DFT results

Q: What does DFT-PBEsol give for LaMoN3 (P21/m)?
A: The ΔHf is -1.00 eV/atom.

Task: estimate the rev-vdW-DF2 result for ordered PtSe0.25S1.75 (Pm, #6).
Answer: ΔHf -0.46 eV/atom

Task: estimate the DFT-PBEsol result for Cr2MnTa3 (Cmmm, #65).
Answer: ΔHf -0.11 eV/atom

Q: What does MACE-MPA-0+D3(BJ) (machine-learned potential) give for ordered Ca2Al1.5Ga0.5O5 (Cm, #8)?
A: The ΔHf is -3.12 eV/atom.

Q: What does DFT-HSE06 give for ordered Ba0.5Sr0.5Al2O4 (Imm2, #44) (remark: doubtful: it includes the strain energy of another functional's geometry)?
A: The ΔHf is -3.22 eV/atom.

Q: What does DFT-HSE06 give for CHfNbSn (P-3m1, #164) (remark: doubtful: it includes the strain energy of another functional's geometry)?
A: The ΔHf is -0.71 eV/atom.

Q: What does DFT-PBEsol give for Ba3SiI2 (Fddd)?
A: The ΔHf is -1.25 eV/atom.

Task: estimate the SevenNet-l3i5 (machine-learned potential) result for ordered BeGeP1.5Sb0.5 (C2, #5).
Answer: ΔHf -0.19 eV/atom